Computed values

trigonal Y₃PdCd₂ (P3̄m1) | MACE-MPA-0 (machine-learned potential) | C44: 26.58 GPa | ν_VRH: 0.308 | polycrystalline longitudinal elastic wave velocity vl: 3.894 km/s | polycrystalline transverse sound velocity: 2.050 km/s | Debye temperature from elastic constants: 233.9 K
HfCo8 (I4/mmm), spins ferromagnetic | r2SCAN | average DOS within approximately ±0.4 eV of the Fermi level: 0.792 states/eV per atom | DOS spin polarization near EF: -70.37 % | maximum site-projected spin moment: 1.808 μB
cubic HfMnRhGe (F4̄3m) | BEEF-vdW (remark: without LO-TO splitting) | highest optical phonon frequency at Γ: 231 cm⁻¹
monoclinic La₃Al₁₅Ti₅O₃₇ (Cc) | r2SCAN (remark: doubtful: the cell isn't fully relaxed) | calculated band gap Eg: 1.73 eV
monoclinic Cs₄PtO₄ (C2/m) | r2SCAN | average DOS within approximately ±0.2 eV of the Fermi level: 1.217 states/eV per atom
trigonal Lu₃C₂ (P3̄m1), at the lattice parameters of Sc₃C₂ | PBEsol | calculated band gap Eg: 0.00 eV
cubic SrBaHfVO₆ (F4̄3m), spin-polarized, FM | r2SCAN | net magnetic moment μ: 0.10 μB per atom
rhombohedral Nb₄GaC₂ (R3̄m) | HSEsol | calculated band gap Eg: 0.00 eV
trigonal Ta₄Sb₂AsP (P3̄m1), at the lattice parameters of Hf₄Sb₂AsP | SevenNet-0 (machine-learned potential) | C11: 63.06 GPa | C12: 54.18 GPa | C13: 78.27 GPa | C33: 65.01 GPa | C44: 5.01 GPa
hexagonal Au₂Sn₃ (P6₃/mmc) | r2SCAN | E_form: -0.09 eV/atom
Nb5In2Sn (I4/mmm) | SevenNet-l3i5 (machine-learned potential) | C11: 143.5 GPa | C12: 150.3 GPa | C13: 122.6 GPa | C33: 187.5 GPa | C44: 33.20 GPa
Y6WS12 (R-3) | PET-OMAD-S (machine-learned potential) | minimum optical phonon frequency ω_min at the Γ point (imaginary modes negative): -57.41 cm⁻¹